DFT results

* intergranular diffusion of Be along the Σ5 (210)[001] symmetrical tilt boundary in fcc Rh: RPBE (remark: the same calculation in r2SCAN missed its lab check) segregation energy relative to the most stable site in bulk Rh (negative = favourable) -1.13 eV